* amorphous InGaZnO_x (In/Ga/Zn molar ratio 1/1/4), In atom (neighbours O at 2.06, 2.06, 2.07, 2.08 and 2.58 Å; nearest metal Zn at 3.00 Å; 3.68 Å from the defect) at an O vacancy holding two H (charge +1; as two H on metals; the missing O was bonded to 1 In and 3 Zn; nearest metals Zn at 1.8 Å, Zn at 1.9 Å, Zn at 2.1 Å, In at 2.6 Å and Ga at 3.2 Å): DFT-r2SCAN (remark: a learned potential made the glass; this form is never the stable one in HSE06) local s spin magnetization inside the PAW sphere -0.001 electrons, on-site p spin magnetisation within the PAW radius 0.000 electrons, on-site d spin population (PAW sphere) 0.001 electrons
* a-SiO2 (4.1 OH/nm²), reaction O-[C4H12NSi]* + HfCp(OMe)3 → O-Hf(C5H5)(OMe)2* + [C4H12NSi]OMe (HfCp(OMe)3 = (cyclopentadienyl)trimethoxohafnium) at a full inhibitor layer of bis(dimethylamino)dimethylsilane (bound by SiMe2(NMe2)2 + H* → SiC4H12N* + C2H7N; 2.1 per nm²), slab cell with a surface area of 1.45 nm²: r2SCAN+rVV10 (remark: not checked against measurements; one patch of a glass that a learned potential made; the separated products may be too high; the slab has a lower form) reaction energy including product desorption, relative to the separated reactants -0.08 eV
* 4H-SiC (space group P63mc), Be on Si's site, on the hexagonal site of Si, net spin 2 μB at charge 0 and 1 μB at charge -1: HISS (remark: the spin is unsure; the carrier changes its orbital on the way; from an extrapolated curve; such barriers missed their lab check, and real ones can be far lower) activation barrier for capture of an electron at charge 0, Marcus model 2.32 eV, height of the crossing point above the initial-state minimum in the configuration coordinate diagram, hole capture at q = -1 0.00 eV, Marcus-theory energy barrier to hole capture, initial charge -1 0.00 eV
* rutile TiO2 with 2 Ta for Ti and 2 N for O in 8 formula units, lowest arrangement found, stress-free, space group P1, the ideal rutile cell's axes a ≤ b, single domain at 0 K and fixed strain: r2SCAN+rVV10 with PBEsol's Born charges and ε∞ (remark: this method missed its lab check; the cell is polar, so this may be a frozen ferroelectric's response; undoped rutile TiO2 comes out much too soft) average static permittivity ⟨ε_s⟩ 148, static k-value in the a direction 147, static ε_r along b 154, static relative permittivity along the c axis 143
* ordered Ge0.25Si0.75 (space group P-4m2, no. 115), vanadium substitutional on Ge, atomically ordered alloy: r2SCAN with HSE06 band edges (remark: such peaks were too low in GaN; this method missed its lab check on levels) PL peak position for radiative electron capture by the 0 charge state 0.65 eV
* AlN in the NaCl (B1) structure containing 4.17% calcium and 2.08% vanadium on the metal sites, relaxed lattice parameters and positions (zero stress), one Al45Ca2VN48 SQS, no configurational averaging: HSE06 on r2SCAN+rVV10 geometries (remark: not checked against measurements) VBM position with the wurtzite VBM as zero, anion-aligned 0.46 eV, CBO with respect to the wurtzite phase (anion-aligned, positive if higher than in wurtzite) -0.47 eV
* Ru (space group Fm-3m), slip by 1/6[11-2] on (111), under 3% tensile strain along the plane's normal, counting the work against that constant stress: PBEsol on r2SCAN geometries (remark: not checked against measurements) unstable stacking fault energy γ_usf with relaxation only normal to the slip plane 511 mJ/m², generalized stacking fault energy (GSFE) at the end of the slip path, relaxed only normal to the fault plane -408 mJ/m²
* amorphous InGaZnO4 with a low mass density of 5.53 g cm⁻³, Zn atom (bonded to 3 O; to 4 O without the defect; 2.70 Å from the defect) at an O vacancy holding one H (charge +1; as H on metal; the missing O was bonded to 2 In and 1 Zn; nearest metals In at 2.1 Å, In at 2.1 Å, Zn at 2.7 Å, Zn at 3.6 Å and Zn at 3.6 Å): DFT-r2SCAN (remark: such values missed their lab check; a learned potential made the glass) ⁶⁷Zn quadrupolar coupling constant C_Q 54.4 MHz, EFG asymmetry parameter η 0.01
* amorphous In-Ga-Zn oxide (In:Ga:Zn = 1:2:1), O atom (neighbours Zn at 1.91 Å (which has 4 O), Ga at 1.93 Å (4 O), Zn at 2.14 Å (5 O), In at 2.15 Å (6 O); 3.28 Å from the defect) at an O vacancy (charge +1; the missing O was bonded to 1 In, 1 Ga and 1 Zn; nearest metals Ga at 2.0 Å, Zn at 2.0 Å, In at 2.9 Å, Ga at 3.1 Å and Ga at 3.2 Å): HSE06 on r2SCAN geometries (remark: not checked against measurements; a learned potential made the glass; this form is never the stable one in HSE06) ¹⁷O isotropic hyperfine coupling constant -24.9 MHz, smallest-magnitude principal value of the ¹⁷O hyperfine tensor -17.4 MHz, principal ¹⁷O HFCC (middle in magnitude) -17.4 MHz, ¹⁷O HFC tensor principal value of greatest magnitude -39.9 MHz
* ionizing electron collision that splits a free FeF molecule to give F + Fe⁺ + 2e: r2SCAN-D4//ωB97X-D3(BJ) (remark: not checked against measurements; a ground state's spin is unsure) E_th (thermochemical, 0 K) 12.80 eV
* splitting of surface-bound (CH3)2NNH2 into surface-bound CH3N(CH2)NH2 and one hydrogen adatom on the (001) face of beta-Mo2N terminated by molybdenum and nitrogen: rev-vdW-DF2 stretched C-H bond length in the TS geometry (bond breaking) 1.46 Å, magnitude of the imaginary vibrational wavenumber at the saddle point, slab kept rigid 928 cm-1, net Bader charge of the adsorbate at the transition state -0.30 e, ΔZPE‡ (forward) -0.16 eV
* otherwise hydrogen-covered silicon (110) face, band of the antisymmetric Si-Cl stretch of Cl bonded to Si (one mode per cell) at the reacting site after the step SiH2Cl2(g) → SiHCl2* + H* (at two bonded surface atoms (bare Si and bare Si)), A_cell = 1.3 nm²: DFT-PBEsol (remark: not checked against measurements; the product may have lower forms) out-of-plane IR intensity per cell 0.0 km/mol